Calculations on the carbon–vacancy complex (C_Si–V_N) in beta-silicon nitride (net charge -1, at the N lattice position having 3 Si atoms 1.73 to 1.74 Å away) with r²SCAN (remark: such values missed their lab check) yield a N 1s binding energy shift relative to defect-free bulk in the initial-state approximation (single atom 3.7 Å from the defect centre) of -0.69 eV, a N 1s binding energy shift relative to defect-free bulk in the initial-state approximation (single atom 3.8 Å from the defect centre) of -0.86 eV and a N 1s binding energy shift relative to defect-free bulk in the initial-state approximation (single atom 4.2 Å from the defect centre) of -0.58 eV.
With r²SCAN+rVV10, we obtain for tetragonal (P42/nmc) HfO2 with Al on 6.25% of the cation sites and compensating vacancies on 1.56% of the O sites (clamped to the polar phase's (111) plane at -1% biaxial strain, in its own lowest orientation, one quasi-random Hf30Al2O63 cell) (remark: not checked against measurements; the tetragonal cell is distorted, and is tetragonal only on average) an average high-frequency dielectric constant ε∞ of 4.61.
Calculations on the reaction Ni(CH2CHCH)(Cp)* → Ni(Cp)* + CH2CHCH* on Al/Ni-terminated NiAl(110) with RPBE//rev-vdW-DF2 (remark: this method puts whole depositions too far uphill) yield a ΔEr (each adsorbed species calculated separately) of -0.27 eV.
With GGA-PBEsol, we obtain for rock salt-type ZnO:Li,Ga (4.17% Li, 4.17% Ga, relative to all cations) (stress-free, Zn44Li2Ga2O48 SQS supercell, one configuration) (remark: not checked against measurements) a unit-cell dimension a of 4.257 Å.